| Compound | Case | Theory | Remark | Outgoing kinetic energy of the scattered argon projectile [eV] | Fraction of incident energy retained by the reflected Ar [%] |
|---|---|---|---|---|---|
| OH + H on Si(100)-(2×1), one each per dimer, OH same-side along the row | one impact of a neutral 25 eV Ar atom, incident along the normal, aimed at a point 0.1 Å from the highest Si atom, on a line that passes 0.97 Å from H 2.0 Å above the top and 0.73 Å from O 1.5 Å above the top, slab at 0 K | r2SCAN molecular dynamics | not checked against measurements; the total energy wasn't well conserved; one trajectory, not a mean | 0.73 | 2.9 |